Calculated properties

rhombohedral lithium metaniobate (R3c) by DFT (r2SCAN) => maximum electromechanical coupling coefficient k_t² 28.5 %, highest longitudinal piezoelectric charge constant 42.5 pC/N, maximum longitudinal piezoelectric constant e_33 4.76 C/m², maximum effective transverse piezoelectric coefficient e31,f 4.56 C/m², highest longitudinal piezoelectric g constant 75.5 mV m/N, max. harvester FoM e31,f²/ε 48.4 GPa
orthorhombic C5Si2 (Pna2_1) by DFT (r2SCAN) => maximum electromechanical coupling coefficient k_t² 6.2 %, highest longitudinal piezoelectric charge constant 11.8 pC/N, maximum longitudinal piezoelectric constant e_33 1.37 C/m², maximum effective transverse piezoelectric coefficient e31,f 1.28 C/m², highest longitudinal piezoelectric g constant 64.0 mV m/N, max. harvester FoM e31,f²/ε 7.6 GPa
wurtzite MgO (P63mc) by DFT (r2SCAN) => maximum electromechanical coupling coefficient k_t² 34.4 %, highest longitudinal piezoelectric charge constant 42.1 pC/N, maximum longitudinal piezoelectric constant e_33 1.95 C/m², maximum effective transverse piezoelectric coefficient e31,f 2.31 C/m², highest longitudinal piezoelectric g constant 255.7 mV m/N, max. harvester FoM e31,f²/ε 58.6 GPa
rhombohedral BiFe2O6Sb (R3) by r²SCAN+U, with HSE06's ε∞ => maximum electromechanical coupling coefficient k_t² 50.1 %, highest longitudinal piezoelectric g constant 199.1 mV m/N, max. harvester FoM e31,f²/ε 58.0 GPa, max. thickness-shear k² 72.0 %